Simulation summary

crystal  system  functional  remark  result
antiparallel bilayer HfS2 with AbC AcB stacking  atomic planes listed from the bottom, A/B/C for anions and a/b/c for cations  DFT (LDA)  not checked against measurements  theoretical E_g 0.9 eV
a single Ru adatom on one layer of pseudomorphic Pd on W(110)  -  RPBE  not checked against measurements; the added element's arrangement is assumed  ΔE_hop, easy direction 0.364 eV
amorphous InGaZnO4  O atom (neighbours Ga at 1.93 Å (which has 5 O), Zn at 2.15 Å (4 O), In at 2.23 Å (6 O), In at 2.23 Å (4 O); 2.47 Å from the defect) at an O vacancy (charge +2; the missing O was bonded to 1 In, 1 Ga and 1 Zn; nearest metals Ga at 2.1 Å, Zn at 2.1 Å, In at 2.5 Å, Ga at 3.0 Å and Zn at 3.4 Å), broadening of 1 eV, energy axis shifted so the ZnO peak matches experiment  LAK with a full core hole on r²SCAN geometries  not checked against measurements; a learned potential made the glass  O K-edge absorption intensity at the top of peak 1 of 4 (as a cross section) 1.07 Mb; O K-edge absorption cross section at the 2nd of 4 peaks 0.99 Mb; σ_abs at the 3rd of 4 O K-edge peaks 0.54 Mb; peak absorption cross section σ_peak at the oxygen K edge (4th peak out of 4) 0.47 Mb
I on S's site in free-standing monolayer 2H-MoS2  -  rev-vdW-DF2  a lower bound, as the guest's own compounds aren't counted; not checked against measurements  defect formation energy in the neutral charge state, Mo-rich limit, elemental solid I reference 1.02 eV; defect formation energy in the neutral charge state, S-rich limit, elemental solid I reference 2.36 eV
hydroxyl-terminated MgO(111) with 13.1 bridging OH groups per square nanometer  surface O atom (bonded to H and 3 Mg, and to Hf of the adsorbate; donating an H bond to Cl; 0.2 Å above the adsorbate-free surface's top heavy atom; one of 3 alike) beside intact adsorbed HfCl4, adsorption density 1.09 nm⁻²  HSE06 ΔSCF on r²SCAN+rVV10 geometries  its lab check passed, but had no case like this  O 1s binding energy (referenced to the vacuum level of the adsorbate-free surface, calibrated to one measured line) 534.26 eV; XPS chemical shift of O 1s from the substrate component 2.17 eV
gas-phase ion-pair formation e⁻ + BH2(NEtMe) → BH2⁻ + NEtMe⁺ (rearranged) + e⁻  -  r²SCAN-D4//ωB97X-D3(BJ)  not checked against measurements; a ground state's spin is unsure  thermochemical threshold at 0 K 10.16 eV
Al(acac)Cl2 adsorbed on Al/Ni-terminated NiAl(110)  acac: acetylacetonate  rev-vdW-DF2  -  maximum C-O bond length within the adsorbate 1.32 Å; maximum Al-Cl bond length within the adsorbate 2.47 Å
the reaction Hacac* → acac* + H* on Ru/Si-terminated CsCl-type RuSi(110)  Hacac: acetylacetone (enol), acac: acetylacetonate  harmonic transition-state theory on r²SCAN+rVV10//rev-vdW-DF2  the same calculation in rev-vdW-DF2 missed its lab check on barriers  log10 of the forward rate constant in s⁻¹ at 200 °C 8.8; log10 of the forward rate constant in s⁻¹ at 300 °C 9.8; log10 of the forward rate constant in s⁻¹ at 400 °C 10.6; log10 of the reverse rate coefficient in s⁻¹ per surface site at 300 °C, for unit coverages of the reacting species 6.1; log10 of the reaction probability per incident gas molecule at 300 °C -1.9
perovskite SrHfO3 with 4 Sr replaced by Ba in a supercell of 8 formula units  Pmm2 structure, single quasi-random cell, no applied stress, pseudo-cubic axes a, b, c from shortest to longest  DFT (LDA)  the same calculation in r2SCAN+rVV10 missed its lab check  soft-mode frequency along the a axis 35 cm⁻¹; soft-mode frequency (E ∥ b) 69 cm⁻¹; polar soft-mode frequency ω_SM along c 212 cm⁻¹; soft-mode share of the a-axis lattice permittivity 0.17; soft-mode share of the b-axis lattice permittivity 0.13; Δε_soft/ε_ion along c 0.42
Si(100)-(2×1), with one H on each dimer atom  reacted Al(NMe2)3 (turned into C6H19AlN3 (with H from the slab, on Si)), coverage 0.85 per nm²  r²SCAN on r²SCAN+rVV10 geometries  other products may be lower  adsorbate-induced vacuum level shift relative to the adsorbate-free surface -0.71 eV
a-InGaZnO (In:Ga:Zn = 10:1:1)  hydroxyl's O at interstitial H (charge +1)  DFT (r2SCAN)  such values missed their lab check; a learned potential made the glass; some sites aren't minima in HSE06; some sites include a lasting rearrangement of the glass  size of the quadrupole coupling C_Q of ¹⁷O (mean over the 7 sites where it's bonded to 3 In) 5.21 MHz
pristine Mo(110)  surface Mo atom (bonded to H and 10 Mo, and to Si of the adsorbate; 0.1 Å above the adsorbate-free surface's top heavy atom; one of 5 alike) beside reacted trisilylamine (split into H7NSi3 (on Mo) and 2 × H (on Mo)), adsorption density 0.89 nm⁻²  r²SCAN on r²SCAN+rVV10 geometries  other products may be lower  ground-state Bader charge of Mo 0.14 e; net Bader charge of the core-ionized molybdenum atom, core-hole charge included -0.33 e; max–min spread in initial-state Mo 3d5/2 chemical shifts among like atoms 0.26 eV